| compound | symmetry | case | theory | average nearest-neighbor outward relaxation at the defect site [Å] | largest atomic shift in the host crystal [Å] |
|---|---|---|---|---|---|
| Y2Sc2InN5 | C2/m | neutral N vacancy (next to 2 Sc and 4 Y), 30-atom cell | DFT-PBEsol | 0.075 | 0.128 |
| ordered Ge₀.₂₅Si₀.₇₅O₂ | C2 | neutral vacant silicon site (Va(Si)) (site 1 of 2), 24-atom cell | DFT-PBEsol | -0.224 | 0.527 |
| ordered GaSe₀.₅S₀.₅ | P6̄m2 | neutral vacant selenium site (Va(Se)), 32-atom cell | PBE+D3(BJ) | -0.250 | 0.261 |
| YSc₆InN₈ | Cmmm | neutral vacant nitrogen site (Va(N)) (next to 2 In and 4 Sc), 32-atom cell | DFT-PBE | 0.041 | 0.127 |
| CuAlTi₂O₆ | R3 | neutral vacant copper site (Va(Cu)), 40-atom cell | DFT-PBEsol | 0.069 | 0.082 |
| CuAu-I ordered In₀.₅Ga₀.₅As | P4̄m2 | neutral antisite gallium on the arsenic sublattice (Ga(As)), 32-atom cell | DFT-PBEsol | -0.026 | 0.193 |
| ZrCuSi₂ | P4/nmm | neutral vacant silicon site (Va(Si)) (4-fold site), 32-atom cell | DFT-PBEsol | -0.074 | 0.074 |
| LiTi₂S₄ | Fd3̄m | neutral antisite sulfur on the lithium sublattice (S(Li)), 28-atom cell | DFT-PBEsol | 0.069 | 0.262 |
| ScSi₂NbO₈ | I4̄m2 | neutral antisite niobium on the silicon sublattice (Nb(Si)) (site 1 of 2), 36-atom cell | DFT-PBEsol | 0.164 | 0.183 |
| LiZnP | F-43m | neutral Li vacancy, 24-atom cell | DFT-r2SCAN | -0.014 | 0.061 |
| NiCuAl | Imm2 | neutral Al vacancy, 27-atom cell | DFT-PBE | -0.042 | 0.258 |
| CuAl₄ | Immm | neutral vacant aluminum site (Va(Al)) (next to 8 Al and 4 Cu), 35-atom cell | DFT-PBEsol | -0.067 | 0.615 |